- La6Ru2Sn (C2/m): r²SCAN nearest neighbours (La–Ru) 2.45 Å, nearest neighbours (La–Sn) 3.47 Å
- Ca2Ir5InB2 (P4/mbm): r²SCAN nearest neighbours (Ir–B) 2.19 Å, nearest neighbours (Ir–In) 2.80 Å, nearest neighbours (Ca–B) 2.82 Å
- C8H13NO3 (P-1): r2SCAN+rVV10 nearest neighbours (H–O) 1.01 Å, nearest neighbours (C–H) 1.09 Å, nearest neighbours (C–O) 1.23 Å, nearest neighbours (C–N) 1.28 Å
- Lu2Ti2O7 (P21): r²SCAN nearest neighbours (Ti–O) 1.77 Å, nearest neighbours (Lu–O) 2.17 Å
- Ba6BiSb2As (P21/c): r2SCAN+rVV10 nearest neighbours (Ba–As) 3.19 Å, nearest neighbours (Ba–Bi) 3.40 Å, nearest neighbours (Ba–Sb) 3.45 Å
- MoCo (R-3m): r²SCAN nearest neighbours (Co–Co) 2.35 Å, nearest neighbours (Mo–Mo) 2.43 Å, nearest neighbours (Mo–Co) 2.47 Å
- La5AuAl19 (I4mm): r²SCAN nearest neighbours (Au–Al) 2.50 Å, nearest neighbours (Al–Al) 2.55 Å, nearest neighbours (La–Al) 3.27 Å
- Hf3Fe2Ga4 (C2/m): r²SCAN nearest neighbours (Fe–Ga) 2.43 Å, nearest neighbours (Hf–Fe) 2.81 Å, nearest neighbours (Hf–Ga) 2.83 Å
- Y2CuGe (P21/m): r²SCAN nearest neighbours (Cu–Ge) 2.59 Å, nearest neighbours (Y–Cu) 2.92 Å
- La2MnZnAs2O2 (P-4m2): r²SCAN nearest neighbours (La–O) 2.38 Å, nearest neighbours (Mn–As) 2.56 Å, nearest neighbours (Zn–As) 2.56 Å
- Al8Si (I4/mmm): r²SCAN nearest neighbours (Al–Al) 2.79 Å, nearest neighbours (Al–Si) 2.79 Å
- IrCu7Zn4 (P-1): r²SCAN nearest neighbours (Cu–Zn) 2.54 Å, nearest neighbours (Cu–Cu) 2.55 Å, nearest neighbours (Ir–Zn) 2.58 Å
- Zr2Ru5SiB2 (P4/mbm): r²SCAN nearest neighbours (Ru–B) 2.21 Å, nearest neighbours (Ru–Si) 2.56 Å, nearest neighbours (Zr–B) 2.63 Å
- CrSnO4 (P21/c): r2SCAN+U nearest neighbours (Cr–O) 1.90 Å, nearest neighbours (Sn–O) 2.02 Å
- YFePt6 (P4/mmm): r²SCAN nearest neighbours (Fe–Pt) 2.73 Å, nearest neighbours (Pt–Pt) 2.73 Å, nearest neighbours (Y–Pt) 2.83 Å
- K3Lu(BO3)2 (Pnnm): r²SCAN nearest neighbours (B–O) 1.38 Å, nearest neighbours (Lu–O) 2.21 Å, nearest neighbours (K–O) 2.72 Å